At the PBEsol level, the (100) surface of tetragonal Cu2NiAsS4 [I-42m, no. 121] (5.2 Å thick) shows a N(E) within ~0.2 eV of E_F of 0.396 states/eV per atom.

According to r2SCAN, the (001) surface of VP4 [C2/c] (5.4 Å film) has a N(E) within ~0.2 eV of E_F of 0.391 states/eV per atom.